First-principles data

At the DFT (PBE) level, NaVF6 in Fm-3m shows a formation energy per atom of -2.83 eV atom⁻¹.
At the r2SCAN meta-GGA level, GaCa2Li in Amm2 shows a magnetization M of 0.00 μB/atom.
At the r2SCANh level, silver trifluoride in P6122 shows a formation energy per atom of -1.11 eV atom⁻¹.
At the r2SCAN+rVV10 level, KRb5S3 in Pnma shows a formation energy per atom of -1.24 eV atom⁻¹.
At the r2SCAN+U level, VMgLiF7 in Imma (remark: the magnetic order is undecided) shows a site magnetic moment (max.) of 0.78 μB, a magnetization of 0.09 T and a FM stabilisation energy against the most favourable competing order of 0.0 meV per magnetic atom.
According to HSE06 hybrid DFT, Ba2MnS3 in C2221 has a theoretical minimum direct energy gap of 3.04 eV.
According to r2SCAN+U, ThMn4Ni3O12 in Im-3 has a magnetization M of 0.40 μB/atom.
At the r2SCAN meta-GGA level, Mn7ThO12 in Im-3 (remark: the magnetic order is undecided) shows a magnetization M of 1.45 μB/atom.
At the r2SCAN meta-GGA level, Ni5SrGeSi2 in Cmcm shows a density ρ of 6.56 g cm⁻³, an energy relative to competing phases of -13 meV atom⁻¹, a cohesive energy per atom of 4.80 eV atom⁻¹ and a Fermi-level density of states of 0.45 per eV per atom.
At the r2SCAN meta-GGA level, europium(II) phosphate in P-3m1 shows an atomic volume of 13.6 Å3/atom.
At the DD-RSH-CAM with spin-orbit coupling level, PbSbO2I in Cmcm shows a theoretical minimum direct energy gap less the fundamental gap with the dielectric-dependent range-separated hybrid DD-RSH-CAM of 0.31 eV.
At the r2SCAN+U level, Ru4Mn3CeO12 in Im-3 shows an atomic volume of 10.8 Å3/atom.